Calculated properties

According to HSE06-D3(BJ)//r2SCAN+rVV10, the etch step (*Si)3Si(OCH3) + H2O(g) → (*Si)2Si(OCH3)(OH) + *SiH (H2O breaking the Si-Si back bond) on H/Si(111) at a coverage of one H on every top-layer Si atom (simulation cell of 1.15 nm²) (remark: not checked against measurements) has a ΔE_ads prior to reaction (< 0 when bound) of -0.27 eV and an E_rxn (product minus isolated reactants) of 0.09 eV.
According to RPBE//r2SCAN+rVV10, the reaction Mg-O-H* + InMe3 → Mg-O-InMe2* + CH4 (next cycle's ligand exchange; following O-H* + MgCp2 → O-Mg(C5H5)* + CpH and then O-Mg(C5H5)* + H2O → O-Mg(OH)* + CpH; the grafted Mg is bonded to two O and one OH of the surface) on α-cristobalite SiO2(101) with 4.9 single silanols per nm² (1.63 nm² cell) (remark: not checked against measurements; the reference surface relaxed to a lower form; the starting fragment isn't quite the equation's) has a ΔE_ads of the pre-reaction complex (negative when bound) of -0.18 eV, a ΔE_rxn (separated reactants → separated products) of -1.67 eV, a reaction energy ΔE_r before product desorption, referenced to the separated reactants of -1.59 eV and an energy change on desorption of the product molecule (adsorbed → gas) of -0.08 eV.
At the HSE06-D3(BJ)//r2SCAN+rVV10 level, the etch step (*N)3Si(NH2) + HF(g) → (*N)2SiF(NH2) + *NH (HF breaking the Si-N back bond, with a neighbouring group of the surface as the proton's relay) on amorphous Si3N4 with 4.3 NH2 and 4.3 NH per nm² (at the Si that starts bonded to N at 1.72, N at 1.75, N at 1.77 and N at 1.77 Å, whose 1.77 Å bond breaks, 1.16 nm² cell) (remark: not checked against measurements; one patch of a glass that a learned potential made; one site of one small amorphous model; the surface is metastable, as it has a lower form) shows a ΔE_ads prior to reaction (< 0 when bound) of -0.94 eV and a ΔE_r for the best of the sites examined (separated reactants to product) of -1.11 eV.
According to HSE06-D3(BJ)//r2SCAN+rVV10 with a CCSD(T) cluster correction, the etch step (*Ge)2(*GeF)GeF + H2O(g) → (*Ge)2(*GeF)Ge(OH) + HF(g) (H2O replacing F) on Ge(100)(2×1) with two F atoms per dimer (one on each Ge) (simulation cell of 1.28 nm²) (remark: not checked against measurements) has a ΔE_ads prior to reaction (< 0 when bound) of -0.63 eV, a ΔE (separated reactants → separated products) of 0.09 eV, a reaction energy before product desorption (relative to isolated reactants) of -0.39 eV and an energy required to desorb the volatile reaction product of 0.48 eV.
According to rev-vdW-DF2//r2SCAN+rVV10, the reaction O-H* + ZrBr4 → O-ZrBr3* + HBr (first ligand exchange) on hydroxylated α-Al2O3(0001), with 15.3 bridging OH per nm² (1.37 nm² cell) (remark: not checked against measurements) has a ΔE_ads of the pre-reaction complex (negative when bound) of -2.56 eV, a ΔE_rxn (separated reactants → separated products) of -1.22 eV and an energy of reaction ΔE_r at the most favourable site studied (reactants and products both separated) of -1.70 eV.
According to HSE06-D3(BJ)//r2SCAN+rVV10, the reaction Zn(C2H5)2(g) + H* → ZnC2H5* + C2H6(g) (exchange with a surface group; the molecule's C atom bonds to the surface group's H atom, and the rest of the molecule stays on the surface) at a surface Ga atom on GaN(0001):H (H coverage of 3/4 monolayer, surface supercell of 1.05 nm²) (remark: not checked against measurements) has an adsorption energy of the reactant before it reacts (negative values mean binding) of -1.27 eV and a ΔE_rxn from the separated reactants to the separated products of -1.20 eV.